DFT results

| Compound | System | Theory | Remark | Result |
|---|---|---|---|---|
| Ta3N5 with an amorphous structure | reaction Ta-N + HF → Ta-F + H-N of one molecule with one Ta-N bond, in the reaction product formed at one typical 2.07 Å bond, where the attacked Ta had 5 N ligands and the departing N bound 3 Ta at 103° and 121° to that bond | r2SCAN+rVV10 | a learned potential made the glass; other bonds change too; the molecule splits at another bond first; the attacked bond doesn't fully break | QTAIM charge of the attacked Ta center 2.54 e; q_Bader(leaving N) -1.56 e; net Bader charge on the reacting molecule's F -0.80 e; q_Bader(transferred H) 0.48 e |
| Ta2O5 with an amorphous structure | reaction Ta-O + NH3 → Ta-NH2 + H-O of one molecule with one Ta-O bond, molecule adsorbed but not yet reacted at one 2.07 Å bond chosen as representative, with 6 O around the target Ta and 3 Ta around the leaving O, at 106° and 106° to the bond | r2SCAN+rVV10 | a learned potential made the glass; other bonds change too | QTAIM charge of the attacked Ta center 2.94 e; q_Bader(leaving O) -1.22 e; net Bader charge on the reacting molecule's N -1.35 e; q_Bader(transferred H) 0.52 e |